Simulation summary

| Compound | Space group | Case | Method | Remark | Result | experiment |
|---|---|---|---|---|---|---|
| Co2RhFe | P4/mmm | - | r²SCAN | - | density ρ 9.428 g cm⁻³; ⟨d_NN⟩ 2.568 Å; lattice parameter a 3.632 Å; c-axis length 3.693 Å; average of the 12 shortest interatomic distances from the Co site 2.583 Å | - |
| Al2W5CN2 | R-3m | - | r²SCAN | - | density ρ 13.66 g cm⁻³; ⟨d_NN⟩ 2.285 Å; lattice parameter a 2.844 Å; c-axis length 52.75 Å; W-site bond distance averaged over the first neighbor shell 2.181 Å | - |
| Zn5Mg2O7 | Imm2 | Imm2-type order, 48% pairs of dissimilar atoms | HSE06 | - | density ρ 4.836 g cm⁻³; ⟨d_NN⟩ 1.973 Å; lattice parameter a 3.241 Å; lattice parameter b 22.64 Å; c-axis length 4.561 Å | - |
| ZrVCu2Pb4 | P4mm | - | PBEsol | - | density ρ 11.08 g cm⁻³; ⟨d_NN⟩ 2.846 Å; lattice parameter a 4.328 Å; c-axis length 8.787 Å; Pb-site bond distance averaged over the first neighbor shell 3.065 Å | - |
| Ca3Au2Mg2Sb4 | P-3m1 | - | r²SCAN | - | density ρ 5.870 g cm⁻³; ⟨d_NN⟩ 2.913 Å; lattice parameter a 4.654 Å; c-axis length 15.83 Å; average of the 4 shortest interatomic distances from the Mg site 2.862 Å | - |
| Cu5In | P-3m1 | - | r²SCAN | - | density ρ 8.788 g cm⁻³; ⟨d_NN⟩ 2.542 Å; lattice parameter a 2.759 Å; c-axis length 12.40 Å; average of the 12 shortest interatomic distances from the In site 2.798 Å | - |
| CuTe | P4/nmm | - | rVV10 | - | density ρ 6.693 g cm⁻³; ⟨d_NN⟩ 2.640 Å; lattice parameter a 3.890 Å; c-axis length 6.270 Å; average of the 8 shortest interatomic distances from the Cu site 2.695 Å | CuTe (vulcanite, Pmmn): density 7.1 g/cm³ (calculated from X-ray cell) |
| AlPd3WMo2Ge2 | Pm | - | r²SCAN | - | density ρ 10.61 g cm⁻³; ⟨d_NN⟩ 2.487 Å; lattice parameter a 6.385 Å; lattice parameter b 3.841 Å; c-axis length 6.389 Å; lattice parameter β (conventional cell) 120.0 degrees | - |
| TiNbRh6In4 | Cmmm | - | r²SCAN | - | density ρ 10.37 g cm⁻³; ⟨d_NN⟩ 2.713 Å | - |
| V3NbSe6Te2 | P3m1 | - | r²SCAN+D3(BJ) | - | density ρ 6.086 g cm⁻³; ⟨d_NN⟩ 2.556 Å; lattice parameter a 3.435 Å; c-axis length 26.02 Å; average of the 6 shortest interatomic distances from the V site 2.566 Å | - |
| CaIn2Pb | P4/mmm | - | r²SCAN | - | density ρ 7.303 g cm⁻³; ⟨d_NN⟩ 3.292 Å; lattice parameter a 4.656 Å; c-axis length 5.002 Å; average of the 12 shortest interatomic distances from the Pb site 3.375 Å | - |
| SnAgPd | P4/nmm | - | PBEsol | - | density ρ 10.11 g cm⁻³; ⟨d_NN⟩ 2.716 Å; lattice parameter a 3.940 Å; c-axis length 7.045 Å; average of the 12 shortest interatomic distances from the Ag site 2.889 Å | - |
| Sn4La3Ge2 | C2/m | - | r²SCAN | - | density ρ 6.837 g cm⁻³; ⟨d_NN⟩ 2.946 Å; lattice parameter a 12.51 Å; lattice parameter b 4.251 Å; c-axis length 11.04 Å; lattice parameter β (conventional cell) 120.9 degrees | - |
| Sc2FeIn4Sn2 | I4/mmm | - | PBEsol | - | density ρ 7.146 g cm⁻³; ⟨d_NN⟩ 2.743 Å; lattice parameter a 4.370 Å; c-axis length 20.50 Å; average of the 3 shortest interatomic distances from the In site 2.713 Å | - |
| rhombohedral MnLa2CoO6 | - | - | PBEsol | - | density ρ 7.172 g cm⁻³; ⟨d_NN⟩ 2.015 Å; lattice parameter a 5.466 Å; c-axis length 13.09 Å; average of the 6 shortest interatomic distances from the Co site 1.983 Å | - |
| VNiBi | P63/mmc | - | PBEsol | not the ground state | density ρ 11.20 g cm⁻³; ⟨d_NN⟩ 2.631 Å; lattice parameter a 4.457 Å; c-axis length 5.494 Å; average of the 9 shortest interatomic distances from the Bi site 2.765 Å | - |
| Pb2MgSbBi | Cmc21 | - | PBEsol | - | density ρ 8.399 g cm⁻³; ⟨d_NN⟩ 3.040 Å; lattice parameter a 4.791 Å; lattice parameter b 17.64 Å; c-axis length 7.198 Å; Pb-site bond distance averaged over the first neighbor shell 3.571 Å | - |
| InAg2CuLa4 | R-3m | - | r²SCAN | - | density ρ 7.145 g cm⁻³; ⟨d_NN⟩ 3.173 Å; lattice parameter a 5.401 Å; c-axis length 26.21 Å; average of the 8 shortest interatomic distances from the Cu site 3.193 Å | - |
| InSc4YN6 | P2/m | - | r²SCAN | - | density ρ 5.303 g cm⁻³; ⟨d_NN⟩ 2.275 Å; lattice parameter a 5.617 Å; lattice parameter b 3.261 Å; c-axis length 7.995 Å; lattice parameter β (conventional cell) 90.30 degrees | - |
| Ti4PbZnN2 | P-6m2 | - | r²SCAN+rVV10 | - | density ρ 7.353 g cm⁻³; ⟨d_NN⟩ 2.288 Å; lattice parameter a 3.088 Å; c-axis length 13.46 Å; average of the 3 shortest interatomic distances from the Ti site 2.091 Å | - |
| Pb2BaTe2Se | Immm | - | r²SCAN | - | density ρ 6.866 g cm⁻³; ⟨d_NN⟩ 3.231 Å; lattice parameter a 4.663 Å; lattice parameter b 6.558 Å; c-axis length 14.01 Å; average of the 6 shortest interatomic distances from the Ba site 3.393 Å | - |
| Ag5Pt2 | I4/mmm | - | r²SCAN | - | density ρ 13.31 g cm⁻³; ⟨d_NN⟩ 2.818 Å; lattice parameter a 2.830 Å; c-axis length 28.96 Å; average of the 13 shortest interatomic distances from the Pt site 2.913 Å | - |
| Ni2Pt2RuSi5 | P4mm | - | PBEsol | - | density ρ 9.906 g cm⁻³; ⟨d_NN⟩ 2.505 Å; lattice parameter a 3.000 Å; c-axis length 13.96 Å; average of the 14 shortest interatomic distances from the Si site 2.708 Å | - |
| WTa4SSe9 | R3m | - | r²SCAN+rVV10 | - | density ρ 8.459 g cm⁻³; ⟨d_NN⟩ 2.564 Å; lattice parameter a 3.411 Å; c-axis length 96.47 Å; average of the 6 shortest interatomic distances from the W site 2.553 Å | - |